SrAl (Cmcm), Sn substituting for Al (4-fold site), 1 in 16 by r2SCAN => a-axis lattice constant 10.00 Å, lattice parameter b 8.110 Å, cell parameter along the c axis 5.927 Å, average distance from the dopant site to its 4 nearest neighbors 3.005 Å, relative change in volume per atom 0.667 %
antifluorite K2Po by HSE06 => a-axis lattice constant 8.386 Å, D_calc 3.235 g/cc, average nearest-neighbor distance 3.631 Å, shortest interatomic contact 3.631 Å
Y4SiGeS2 (I-4m2), Bi_Ge, site fraction 1/4 by r2SCAN => a-axis lattice constant 5.749 Å, cell parameter along the c axis 11.52 Å, average distance from the dopant site to its 6 nearest neighbors 2.990 Å, relative change in volume per atom 1.696 %
α-Ta2C (P-3m1), La substituting for Ta, 1 in 18 by r2SCAN => a-axis lattice constant 3.147 Å, cell parameter along the c axis 4.973 Å, average distance from the dopant site to its 3 nearest neighbors 2.462 Å, relative change in volume per atom 3.003 %
Ge5Si2 (Imm2) by r2SCAN => a-axis lattice constant 3.964 Å, lattice parameter b 27.71 Å, cell parameter along the c axis 5.593 Å
GaFe2Sr3O9 (P-3m1), Zn_Fe, site fraction 1/6 by r2SCAN => a-axis lattice constant 5.420 Å, cell parameter along the c axis 6.652 Å, average distance from the dopant site to its 6 nearest neighbors 2.033 Å, relative change in volume per atom 0.534 %
MgPd3In3 (R-3m), Pb substituting for In, 1 in 12 by r2SCAN => a-axis lattice constant 9.152 Å, cell parameter along the c axis 5.572 Å, average distance from the dopant site to its 6 nearest neighbors 2.864 Å, relative change in volume per atom 0.999 %
tetragonal YC2 (I4/mmm), S_C, 10% S doping by r2SCAN => a-axis lattice constant 3.758 Å, cell parameter along the c axis 6.298 Å, d_avg (doped site to nearest atom) 1.743 Å, relative change in volume per atom 6.288 %